DFT results

Calculations on gaseous Te(CF3)⁺ (triplet, cation of: (trifluoromethyl)tellurium) with B2GP-PLYP-D3(BJ)//ωB97X-D3(BJ) (remark: the singlet is spin-contaminated, so the true gap is probably about twice this) yield an electronic energy of the singlet state with respect to the triplet state of 0.40 eV.
With r²SCAN+rVV10//rev-vdW-DF2, we obtain for the Al(C2H5)3 + CoCl2 → Al(C2H5)3Cl + CoCl reaction with all species adsorbed on Al/Co-terminated CoAl(110) (remark: the same calculation in rev-vdW-DF2 missed its lab check; the energy of spin polarization is rev-vdW-DF2's; may be too high, as its change with spin is borrowed; only an estimate, as no saddle converged; the slab's lower magnetic state isn't used) an E_act vs. separately adsorbed reactants of 0.07 eV.
Calculations on interstitial H next to interstitial H in monoclinic HfO2 (P21/c) (in its lowest form at each charge) with HSE06 (remark: the pair may not be bound; not checked against measurements) yield a V_rel (q = +2, E_F = VBM) of 1.9 Å^3, a relaxation volume of the defect with charge +2, electron chemical potential at the CBM of 2.0 Å^3, a strain derivative of the defect formation energy, dE_f/dε, for biaxial tension in the (001) plane, q = +2, E_F at the VBM of -64 meV/% and a strain sensitivity of the charged-state formation energy at the VBM, q = +2, uniaxial tensile stress along [100], signed per unit tensile strain of 41 meV/%.
Calculations on C2H4 adsorbed on Ru(0001) with rev-vdW-DF2 yield an adsorption-induced change in zero-point energy of -0.01 eV, a net QTAIM charge on the adsorbate of -0.32 e, a Δφ on adsorption at 1.02 nm² per adsorbate of -0.58 eV and a maximum harmonic vibrational wavenumber of the adsorbate of 3042 1/cm.
Calculations on orthorhombic Al2Ca3Si2 (Immm) (r2SCAN structure, axes a < b < c) with HSE06 yield a ρλ along the a axis at constant λ of 23.2 ×10⁻¹⁶ Ω m², a (ρ₀λ)_b, constant mean free path of 30.0 ×10⁻¹⁶ Ω m², a resistivity–mean free path product for transport along c, constant-λ approximation of 266 ×10⁻¹⁶ Ω m² and a product of bulk resistivity and electron mean free path ρ_0λ (constant λ, conductivity averaged over directions) of 37.4 ×10⁻¹⁶ Ω m².
With r²SCAN, we obtain for interstitial lithium at an extrinsic stacking fault (ESF) on the (111) plane of cubic SiC (F-43m) (charge +1) (remark: not checked against measurements) an energy of segregation from the guest's lower-energy side of the polar fault to its preferred site within or next to the fault (negative when bound) of 0.121 eV.
Calculations on the dissociative attachment process e + AsClBr → Cl + AsBr⁻ in the gas phase with PBE0-D3(BJ)//ωB97X-D3(BJ) (remark: not checked against measurements) yield a thermochemical threshold at 0 K of 1.85 eV.
With HSE06, we obtain for Re at an interstitial site in diamond cubic Si (charge 0, spin 1/2, about D2 symmetry, nucleus: Re with 10 Si at 2.45 to 2.73 Å, part of the defect and with the most spin) (remark: transition-metal guests' couplings missed their lab check; sensitive to the k-mesh; the orbital term is left out, and may be large) a smallest-magnitude principal value of the ¹⁸⁷Re hyperfine tensor of 60.0 MHz, a ¹⁸⁷Re HFC tensor eigenvalue with the second-largest absolute value of -69.5 MHz, a largest-magnitude principal value of the ¹⁸⁷Re hyperfine tensor of -201 MHz and a core-polarization part of the isotropic ¹⁸⁷Re hyperfine coupling of -501 MHz.
With r²SCAN+rVV10//rev-vdW-DF2, we obtain for the reaction Rh(acac)(CO)2(g) + 27/2 O3(g) → Rh(s) + 7 CO2(g) + 27/2 O2(g) + 7/2 H2O(g) (acac: acetylacetonate) (remark: this method missed its lab check, putting depositions too far uphill) an electronic energy change of the reaction, ΔE of -52.60 eV, a free energy change of the reaction at 200 °C, 1 bar of each gas of -58.71 eV, a free energy change of the reaction at 300 °C, 1 bar of each gas of -60.03 eV and a free energy change of the reaction at 400 °C, 1 bar of each gas of -61.31 eV.
With PBEsol, we obtain for an atomic F adsorbate on the (111)-oriented surface of cubic Cu (Fm-3m) (unreconstructed, with the B step (close-packed, with a triangular microfacet), on the vicinal (332) surface with terraces 11.7 Å wide, one F per 7.6 Å of step, with F at the step, in an hcp hollow, bonded to 1 Cu of the step's edge and 2 Cu of the terrace) a vertical distance above the unrelaxed step edge of 1.40 Å, a lateral distance from the unrelaxed step edge (positive towards the lower terrace) of -1.35 Å and a nearest F–Cu separation of 2.03 Å.
Calculations on the reaction O-H* + Ru(EtCp)2 → O-Ru(EtCp)* + EtCpH (Ru(EtCp)2 = bis(ethylcyclopentadienyl)ruthenium) at a full inhibitor layer of (dimethylamino)trimethylsilane (bound by SiMe3(NMe2) + H* → SiC3H9* + C2H7N; 3.9 per nm²), less one molecule per cell, on a-Ta2O5 slab with 4.7 surface OH per nm² (1.27 nm² cell, gas at 10 Pa) with transition-state theory on r²SCAN+rVV10 (remark: not checked against measurements; one patch of a glass that a learned potential made; the slab has a lower form; with estimated vibrations) yield a decadic logarithm of the reverse reaction rate constant, k in s⁻¹, at 250 °C of 6.6, an Arrhenius activation energy for desorption of the gaseous product at 250 °C of 0.71 eV, a log10 A (s⁻¹) for desorption of the gaseous product at 250 °C of 19.6, a log10 k in s⁻¹ for the product desorption step at 250 °C of 12.8 and a log10 of the reaction probability per impingement at T = 250 °C of -24.8.
With r²SCAN, we obtain for a Zn atom (bonded to 4 O; 2.77 Å from the defect) at an O vacancy holding one H (charge -1; as H on metal; the missing O was bonded to 1 Ga and 3 Zn; nearest metals Ga at 1.6 Å, Zn at 1.6 Å, Ga at 2.0 Å, Ga at 3.2 Å and Ga at 3.3 Å) in amorphous In-Ga-Zn-O (In:Ga:Zn = 1:3:2) (remark: such values missed their lab check; a learned potential made the glass; it may ionize in a larger cell; metals trap two of the electrons, and in HSE06 such forms are almost never as stable as charge +1) an electric quadrupole interaction constant C_Q(⁶⁷Zn) of -21.7 MHz and an electric-field-gradient (EFG) asymmetry η of 0.23.